DFT results

Within r2SCAN, Ag2Au (C2/c, monoclinic) is found to have a mean atomic volume of 17.4 Å³/atom.

Within SevenNet-0 (machine-learned potential), Sn3Si15Ge16Sb2 (R3m, rhombohedral) (far pair) is found to have a defect pairing energy (negative when pairing is favourable) of -0.073 eV.